Simulation summary

GGA-PBEsol gives Ag₅Au₃Sb₄ (space group No. 25) (same cell size and shape as Ag₅In₃Sb₄) a mean distance to the nearest neighbour of 2.958 Å and a mean distance from the Au site to its first shell of neighbours of 3.087 Å.
GGA-PBE gives CaPbHfTiO6 (space group I-4) (+2% biaxial strain in the (110) plane, other dimensions held) a mean distance to the nearest neighbour of 2.086 Å, a shortest distance from O to its first shell of neighbours of 1.928 Å and a longest distance from O to its first shell of neighbours of 2.217 Å.